r2SCAN+rVV10 run on clean (010) face of orthorhombic NiSi (Pnma, shortest axis b), surface Ni atom (bonded to 5 Si, and to Cl and Nb of the adsorbate; 0.3 Å above the adsorbate-free surface's top heavy atom) beside reacted NbCl5 (split into Cl3Nb (on Ni and Si), Cl (on Si) and Cl (on Ni and Si)), at a coverage of 0.89/nm² (remark: the thin slab distorts; the surface is metastable, as it has a lower form; other products may be lower) finished: minimum Ni–Si bond length = 2.27 angstrom, max. Ni-Si bond distance = 2.62 angstrom, substrate–adsorbate bond distance d(Ni–Cl) = 2.33 angstrom, substrate–adsorbate bond distance d(Ni–Nb) = 2.71 angstrom